{"formula": "CNb3P2", "sg": "R32", "case": "neutral interstitial O (O_i), 24-atom supercell, elemental reference states", "xc": "MACE-MPA-0 (machine-learned potential)", "defect formation enthalpy ΔHf [eV]": -0.43}
{"formula": "BiNa3O4", "sg": "P2/c", "case": "neutral missing Na atom (v_Na) (site 3 of 3), 32-atom supercell, elemental reference states", "xc": "r2SCAN", "defect formation enthalpy ΔHf [eV]": 4.57}
{"formula": "LuO7ScSi2", "sg": "C2", "case": "neutral interstitial H (H_i), 33-atom supercell, elemental reference states", "xc": "MACE-MPA-0 (machine-learned potential)", "defect formation enthalpy ΔHf [eV]": 0.40}
{"formula": "Ag2BaSe4Sn", "sg": "I222", "case": "neutral Ag-on-Sn antisite (Ag_Sn), 32-atom supercell, elemental reference states", "xc": "r2SCAN", "remark": "doubtful", "defect formation enthalpy ΔHf [eV]": 2.83}